Computed values

DFT (r2SCAN) gives PrMgIrSn in F-43m a V/N of 20.6 A^3/atom.